formula; symmetry; functional; magnetic moment [Bohr magnetons per atom]
monoclinic Ga2O; Pc; r2SCAN; 0.00
tetragonal VMnIn2; P4/mmm; r2SCAN; 0.00
CBi; P21; r2SCAN+rVV10; 0.00
triclinic MgB3N3Se; P-1; r2SCAN; 0.00